[HSE06+D3] Sn₃S₂Se₄ [P-3m1], +4.5% biaxial strain in the (0001) plane: a-axis lattice constant = 3.928 Å, lattice parameter c = 17.96 Å, crystallographic density D_x = 5.094 g/cc, average nearest-neighbor distance = 2.690 Å, d_min(S–first shell) = 2.642 Å, maximum first-shell bond length around sulfur = 2.642 Å
[DFT-r2SCAN] tantalum niobium carbide (Ta₂NbC₃) [P4/nmm]: a-axis lattice constant = 3.160 Å, lattice parameter c = 13.42 Å, crystallographic density D_x = 12.16 g/cc, average nearest-neighbor distance = 2.213 Å
[DFT-r2SCAN] strontium calcium oxide (SrCa₂O₃) [P-3m1], at 6 GPa: a-axis lattice constant = 3.416 Å, lattice parameter c = 8.399 Å, crystallographic density D_x = 4.222 g/cc, average nearest-neighbor distance = 2.402 Å, d_min(Ca–first shell) = 2.384 Å, maximum first-shell bond length around calcium = 2.384 Å
[DFT-PBEsol] bismuth telluride (BiTe₂) [P-1]: a-axis lattice constant = 4.344 Å, cell parameter along the b axis = 6.097 Å, lattice parameter c = 9.074 Å, crystallographic density D_x = 7.460 g/cc, average nearest-neighbor distance = 2.895 Å, ⟨d_NN⟩ for Te = 2.872 Å
[DFT-HSE06] Cu2CdSiS4 [I-42m]: a-axis lattice constant = 5.473 Å, lattice parameter c = 10.38 Å, crystallographic density D_x = 4.227 g/cc, average nearest-neighbor distance = 2.240 Å, mean S–neighbor distance (4 nearest neighbors) = 2.339 Å [experiment: Cu2CdSiS4 (low-temperature, orthorhombic, Pmn21): density = 4.2621 g/cm³ (X-ray density)]
[DFT-r2SCAN] gallium niobium oxide (GaNbO₄) [I4₁md]: a-axis lattice constant = 6.567 Å, lattice parameter c = 6.048 Å, crystallographic density D_x = 5.772 g/cc, average nearest-neighbor distance = 1.942 Å
[DFT-HSE06] ordered Cd₀.₅Hg₀.₅S [R3m], at 1.5 GPa: a-axis lattice constant = 4.144 Å, lattice parameter c = 40.54 Å, crystallographic density D_x = 6.232 g/cc, average nearest-neighbor distance = 2.535 Å, d_min(Cd–first shell) = 2.530 Å, maximum first-shell bond length around cadmium = 2.533 Å
[DFT-r2SCAN] magnesium scandium sulfide (Mg₃ScS₄) [Cmmm]: a-axis lattice constant = 7.435 Å, cell parameter along the b axis = 10.46 Å, lattice parameter c = 3.645 Å, crystallographic density D_x = 2.883 g/cc, average nearest-neighbor distance = 2.596 Å
[DFT-PBEsol] ordered ZrNbAl₀.₇₅Ga₀.₂₅ [Amm2]: a-axis lattice constant = 5.446 Å, cell parameter along the b axis = 5.446 Å, lattice parameter c = 15.23 Å, crystallographic density D_x = 6.523 g/cc, average nearest-neighbor distance = 2.776 Å
[DFT-r2SCAN] ordered Sn₀.₂₅Si₀.₇₅ [P3m1], -2% uniaxial strain along [0001]: a-axis lattice constant = 4.037 Å, lattice parameter c = 6.555 Å, crystallographic density D_x = 3.643 g/cc, average nearest-neighbor distance = 2.406 Å, d_min(Si–first shell) = 2.337 Å, maximum first-shell bond length around silicon = 2.572 Å
[DFT-r2SCAN] barium strontium magnesium arsenide (BaSrMgAs₂) [Cmc2₁], at 0.5 GPa: a-axis lattice constant = 4.530 Å, cell parameter along the b axis = 17.51 Å, lattice parameter c = 7.615 Å, crystallographic density D_x = 4.388 g/cc, average nearest-neighbor distance = 2.891 Å, d_min(Sr–first shell) = 3.058 Å
[r²SCAN+D3(BJ)] Bi3AsO4F4 [P1] (remark: doubtful: two programs disagree under rVV10): a-axis lattice constant = 5.509 Å
[DFT-r2SCAN] antifluorite Li₂Te: a-axis lattice constant = 6.512 Å, crystallographic density D_x = 3.403 g/cc, average nearest-neighbor distance = 2.820 Å, mean Te–neighbor distance (8 nearest neighbors) = 2.820 Å [experiment: a = 6.5 Å (fluorite, X-ray diffraction), density = 3.39 g/cm³ (fluorite, X-ray)]
[DFT-r2SCAN] Sc₃As₂S [Immm], -3% biaxial strain in the (100) plane: a-axis lattice constant = 3.883 Å, cell parameter along the b axis = 5.232 Å, lattice parameter c = 11.09 Å, crystallographic density D_x = 4.668 g/cc, average nearest-neighbor distance = 2.616 Å, d_min(Sc–first shell) = 2.616 Å
[DFT-r2SCAN] CaPtGeSi₂ [Fmm2]: a-axis lattice constant = 6.053 Å, cell parameter along the b axis = 6.062 Å, lattice parameter c = 10.00 Å, crystallographic density D_x = 6.587 g/cc, average nearest-neighbor distance = 2.565 Å, mean Ca–neighbor distance (17 nearest neighbors) = 3.299 Å
[r²SCAN+D3(BJ)] Bi4Se2S [R-3m], at 3 GPa: a-axis lattice constant = 4.180 Å, lattice parameter c = 38.78 Å, crystallographic density D_x = 8.710 g/cc, average nearest-neighbor distance = 2.902 Å, d_min(Bi–first shell) = 2.854 Å, maximum first-shell bond length around bismuth = 2.976 Å [experiment: Bi4Se2S (laitakarite, R-3m) at ambient pressure: a = 4.225, c = 39.93 Å, density = 8.12 g/cm³]